According to DFT-PBEsol, the full-Heusler VMn2Al (110) surface (slab thickness = 6.1 Å) (remark: doubtful) has a work function of 4.92 eV. At the DFT-PBE level, an ultrathin sheet of monoclinic YCBr (space group C2/m) (2 layers thick) shows a work function of 4.51 eV. According to optB88-vdW, an ultrathin sheet of monoclinic YCI (space group C2/m) (2 layers thick) has a work function of 4.42 eV. At the DFT-PBEsol level, the orthorhombic Pd2Au (001) surface (space group Cmcm) (slab thickness = 7.9 Å) shows a work function of 5.36 eV. According to DFT (r2SCAN), the tetragonal TiCrN2 (110) surface (space group P4/mmm) (slab thickness = 8.4 Å) has a work function of 3.36 eV. At the r2SCAN+SOC level, the beta-tin (100) surface (slab thickness = 8.7 Å) shows a work function of 4.29 eV. Measurements on it find a work function of 4.4 eV ((100) face). According to DFT-PBEsol, the trigonal In2GaTe2Se (11-20) surface (space group P3m1) (slab thickness = 8.4 Å) has a work function of 4.54 eV. According to DFT-PBEsol, the dhcp palladium (0001) surface (space group P6_3/mmc) (slab thickness = 11.3 Å) has a work function of 5.39 eV. When Pd (Fm-3m) is measured, the work function is 5.12 eV (given as minus the chemical potential of the bulk metal). According to DFT-PBE, the orthorhombic TiNiSi (001) surface (space group Pnma) (slab thickness = 10.5 Å) has a work function of 3.89 eV. According to DFT-PBE, the tetragonal InAg3 (100) surface (space group I4/mmm) (slab thickness = 8.4 Å) has a work function of 4.18 eV. According to DFT (LDA), the (001) surface of Cu (space group Fm-3m) (8.9 Å film) has a work function of 4.81 eV. Experimentally, it has a work function of 4.6 eV (single crystal, (001) face). At the DFT (LDA) level, the orthorhombic BAlN2 (010) surface (space group Pmn2_1) (slab thickness = 5.0 Å) shows a work function of 4.71 eV. At the DFT-PBE level, the hexagonal close-packed zirconium (10-10) surface (slab thickness = 5.5 Å) shows a work function of 4.51 eV. Measurements on Zr (P63/mmc) find a work function of 3.9 eV (thermionic emission). According to DFT-PBEsol, the rhombohedral BeGePAs (11-20) surface (space group R3m) (slab thickness = 9.4 Å) has a work function of 5.01 eV. At the DFT-PBEsol level, the rocksalt zirconium nitride (110) surface (slab thickness = 9.8 Å) shows a work function of 2.35 eV. Experiment gives ZrN (Fm-3m) a work function of 3.9 eV. At the DFT (LDA) level, the monoclinic LiAg2 (001) surface (space group P2/m) (slab thickness = 20.2 Å) shows a work function of 3.62 eV. At the DFT-PBE level, the (110) surface of rock-salt TiC (space group Fm-3m) (15.3 Å film) shows a work function of 3.93 eV. When it is measured, the work function is 3.7 eV ((110) face). At the DFT (LDA) level, the (100) surface of Hf4CN (space group Cmmm) (7.6 Å film) shows a work function of 3.33 eV. At the PBE+D3(BJ) level, an ultrathin sheet of monoclinic TiSnS4 (space group P2/m) (4 layers thick) shows a work function of 6.26 eV. At the DFT (r2SCAN) level, an ultrathin sheet of orthorhombic tantalum nickel sulfide (Ta2NiS5) (space group Cmcm) (1L nanosheet) shows a work function of 5.57 eV. According to rev-vdW-DF2, a (110)-oriented film of ScAg (ca. 10 Å thick, outermost scandium exchanged for zinc) has a work function of 4.30 eV. At the PBE+rVV10L level, a sheet of WVS4 (space group C2/m) (1 layer) shows a work function of 5.86 eV. At the PW91 level, the tetragonal RuPb2 (100) surface (space group P4_2/mnm) (slab thickness = 10.1 Å) shows a work function of 3.92 eV. At the DFT (r2SCAN) level, the monoclinic HfTi5N6 (100) surface (space group C2/m) (slab thickness = 4.5 Å) shows a work function of 3.13 eV.